Simulation summary

| compound | system | method | remark | result |
|---|---|---|---|---|
| atomic F adsorbed on Al-terminated θ-CuAl2(001) | - | rev-vdW-DF2 | - | zero-point energy change on adsorption 0.05 eV; net Bader charge on the adsorbate -0.91 e; work function change on adsorption (one adsorbate per 1.46 nm²) 0.32 eV; highest harmonic wavenumber of the adsorbate 554 cm-1 |
| CH3Cl on Si-terminated tetragonal WSi2(112) | - | rev-vdW-DF2 | - | zero-point energy change on adsorption 0.02 eV; net Bader charge on the adsorbate 0.03 e; work function change on adsorption (one adsorbate per 1.24 nm²) -0.44 eV; highest harmonic wavenumber of the adsorbate 3087 cm-1 |
| H2* on Co/Si-terminated CoSi(100) | - | rev-vdW-DF2 | - | zero-point energy change on adsorption 0.13 eV; net Bader charge on the adsorbate -0.05 e; work function change on adsorption (one adsorbate per 1.17 nm²) -0.15 eV; highest harmonic wavenumber of the adsorbate 2663 cm-1 |
| CO2* on Ni/Si-terminated NiSi(111) | - | rev-vdW-DF2 | - | zero-point energy change on adsorption 0 eV; net Bader charge on the adsorbate -1.43 e; work function change on adsorption (one adsorbate per 1.16 nm²) 0.63 eV; highest harmonic wavenumber of the adsorbate 1700 cm-1 |
| SiF2 adsorbed on the W(110) surface | - | rev-vdW-DF2 | - | zero-point energy change on adsorption 0.04 eV; net Bader charge on the adsorbate -0.43 e; work function change on adsorption (one adsorbate per 1.14 nm²) 0.41 eV; highest harmonic wavenumber of the adsorbate 842 cm-1 |
| NO adsorbed on the Ru(0001) surface | - | rev-vdW-DF2 | - | zero-point energy change on adsorption 0.06 eV; net Bader charge on the adsorbate -0.66 e; work function change on adsorption (one adsorbate per 1.02 nm²) 0.28 eV; highest harmonic wavenumber of the adsorbate 1396 cm-1 |
| N2H4 adsorbed on the Ni(111) surface | - | rev-vdW-DF2 | - | zero-point energy change on adsorption 0.07 eV; net Bader charge on the adsorbate 0.16 e; work function change on adsorption (one adsorbate per 0.85 nm²) -1.70 eV; highest harmonic wavenumber of the adsorbate 3359 cm-1 |
| CH3F adsorbed on the Co(0001) surface | - | rev-vdW-DF2 | - | zero-point energy change on adsorption 0.02 eV; net Bader charge on the adsorbate -0.04 e; work function change on adsorption (one adsorbate per 0.85 nm²) -0.68 eV; highest harmonic wavenumber of the adsorbate 3048 cm-1 |
| Ir(CH2CHCHCH2)Cp adsorbed on Ir(211) | - | rev-vdW-DF2 | - | zero-point energy change on adsorption -0.09 eV; net Bader charge on the adsorbate -0.16 e; work function change on adsorption (one adsorbate per 1.82 nm²) -0.87 eV; highest harmonic wavenumber of the adsorbate 3120 cm-1 |
| SiH2Cl2(ads) on Mo3Si(110) with Si termination | - | rev-vdW-DF2 | some starts fell apart, so it may be short-lived | zero-point energy change on adsorption -0.02 eV; net Bader charge on the adsorbate -0.51 e; work function change on adsorption (one adsorbate per 1.35 nm²) 0.34 eV; highest harmonic wavenumber of the adsorbate 1534 cm-1 |
| EtCpH adsorbed on Si-terminated IrSi(011) (axes b < a < c) | EtCpH: 1-ethylcyclopentadiene | rev-vdW-DF2 | - | zero-point energy change on adsorption 0.05 eV; net Bader charge on the adsorbate -1.11 e; work function change on adsorption (one adsorbate per 1.57 nm²) -0.42 eV; highest harmonic wavenumber of the adsorbate 3088 cm-1 |
| AlH(N(CH3)2)2/NiAl(110) (Al/Ni-terminated) | - | rev-vdW-DF2 | - | zero-point energy change on adsorption 0.06 eV; net Bader charge on the adsorbate -0.07 e; work function change on adsorption (one adsorbate per 0.94 nm²) -1.39 eV; highest harmonic wavenumber of the adsorbate 2999 cm-1 |
| CH2CO adsorbed on Mo(110) | - | rev-vdW-DF2 | - | zero-point energy change on adsorption 0.06 eV; net Bader charge on the adsorbate -1.16 e; work function change on adsorption (one adsorbate per 1.12 nm²) -0.08 eV; highest harmonic wavenumber of the adsorbate 3102 cm-1 |
| AlCl3 adsorbed on the Rh(111) surface | - | rev-vdW-DF2 | some starts fell apart, so it may be short-lived | zero-point energy change on adsorption 0.01 eV; net Bader charge on the adsorbate 0.18 e; work function change on adsorption (one adsorbate per 1.01 nm²) 0.43 eV; highest harmonic wavenumber of the adsorbate 505 cm-1 |
| SiI4 on the silicon-terminated (021) surface of C49-phase TiSi2 (lattice parameters a < c < b) | - | rev-vdW-DF2 | some starts fell apart, so it may be short-lived | zero-point energy change on adsorption 0.01 eV; net Bader charge on the adsorbate -0.03 e; work function change on adsorption (one adsorbate per 1.36 nm²) -0.16 eV; highest harmonic wavenumber of the adsorbate 386 cm-1 |
| CH3C(CH2)CH3 adsorbed on Mo/Si-terminated tetragonal MoSi2(110) | - | rev-vdW-DF2 | - | zero-point energy change on adsorption -0.01 eV; net Bader charge on the adsorbate -1.23 e; work function change on adsorption (one adsorbate per 1.25 nm²) -0.45 eV; highest harmonic wavenumber of the adsorbate 2993 cm-1 |
| N(CH3)3 on Al-terminated gamma-TiAl(110) | - | rev-vdW-DF2 | - | zero-point energy change on adsorption 0.07 eV; net Bader charge on the adsorbate -0.12 e; work function change on adsorption (one adsorbate per 1.37 nm²) -0.81 eV; highest harmonic wavenumber of the adsorbate 3025 cm-1 |
| MoO2Cl adsorbed on Si-terminated Mo5Si3(110) | - | rev-vdW-DF2 | - | zero-point energy change on adsorption 0.03 eV; net Bader charge on the adsorbate -2.11 e; work function change on adsorption (one adsorbate per 1.01 nm²) 0.10 eV; highest harmonic wavenumber of the adsorbate 647 cm-1 |
| cyclo[CH2CH2CH2CHCH] adsorbed on Co/Si-terminated CoSi2(110) | - | rev-vdW-DF2 | - | zero-point energy change on adsorption 0.04 eV; net Bader charge on the adsorbate -1.16 e; work function change on adsorption (one adsorbate per 1.21 nm²) -0.46 eV; highest harmonic wavenumber of the adsorbate 2991 cm-1 |
| SiI2(ads) on NbSi2(10-12) with Si termination | - | rev-vdW-DF2 | the surface itself rearranges; some starts fell apart, so it may be short-lived | zero-point energy change on adsorption 0.02 eV; net Bader charge on the adsorbate -0.41 e; work function change on adsorption (one adsorbate per 1.53 nm²) 0.03 eV; highest harmonic wavenumber of the adsorbate 312 cm-1 |
| AlH2(CH3)(ads) on Al3Ti(110) with Al termination | - | rev-vdW-DF2 | - | zero-point energy change on adsorption 0.07 eV; net Bader charge on the adsorbate -1.06 e; work function change on adsorption (one adsorbate per 1.4 nm²) 0.08 eV; highest harmonic wavenumber of the adsorbate 3016 cm-1 |
| ring species cyclo[CH2CH2CH2CHCH] adsorbed on Si-terminated PtSi(011), axes ordered b < a < c | - | rev-vdW-DF2 | - | zero-point energy change on adsorption 0.05 eV; net Bader charge on the adsorbate -1.10 e; work function change on adsorption (one adsorbate per 1.58 nm²) -0.43 eV; highest harmonic wavenumber of the adsorbate 2992 cm-1 |
| surface-bound SiI3CH3 on (210)-oriented HfSi (silicon termination, axial lengths b < c < a) | - | rev-vdW-DF2 | an adsorbate has partly split; some starts fell apart, so it may be short-lived | zero-point energy change on adsorption -0.01 eV; net Bader charge on the adsorbate -0.88 e; work function change on adsorption (one adsorbate per 1.07 nm²) -0.22 eV; highest harmonic wavenumber of the adsorbate 3046 cm-1 |
| SiH2I2(ads) on TaSi2(10-12) with Si termination | - | rev-vdW-DF2 | some starts fell apart, so it may be short-lived | zero-point energy change on adsorption -0.01 eV; net Bader charge on the adsorbate -0.57 e; work function change on adsorption (one adsorbate per 1.53 nm²) -0.15 eV; highest harmonic wavenumber of the adsorbate 2155 cm-1 |
| Al(CH3CH(CH2)CH3)2(CH3O) adsorbed on Al-terminated Al3Ta(110) | - | rev-vdW-DF2 | a bond is so stretched that an adsorbate may be little more than its pieces; some starts fell apart, so it may be short-lived | zero-point energy change on adsorption -0.01 eV; net Bader charge on the adsorbate -1.02 e; work function change on adsorption (one adsorbate per 1.86 nm²) -0.37 eV; highest harmonic wavenumber of the adsorbate 3015 cm-1 |
| CH2CO* on the Si-terminated RhSi(011) surface (MnP structure type, axes b < a < c) | - | rev-vdW-DF2 | - | zero-point energy change on adsorption 0.09 eV; net Bader charge on the adsorbate -1.13 e; work function change on adsorption (one adsorbate per 1.58 nm²) -0.11 eV; highest harmonic wavenumber of the adsorbate 3040 cm-1 |
| CoAl(110) slab with Al/Co termination carrying adsorbed Al(acac)I2 | acac: acetylacetonate | rev-vdW-DF2 | an adsorbate has partly split; some starts fell apart, so it may be short-lived | zero-point energy change on adsorption 0.01 eV; net Bader charge on the adsorbate 0.25 e; work function change on adsorption (one adsorbate per 1.6 nm²) -1.39 eV; highest harmonic wavenumber of the adsorbate 3125 cm-1 |
| adsorbed cyclic CH2CH2CH2CH2CH2 on the Al3Sc(111) surface exposing both Al and Sc | - | rev-vdW-DF2 | - | zero-point energy change on adsorption 0.01 eV; net Bader charge on the adsorbate -0.10 e; work function change on adsorption (one adsorbate per 1.16 nm²) -0.39 eV; highest harmonic wavenumber of the adsorbate 2999 cm-1 |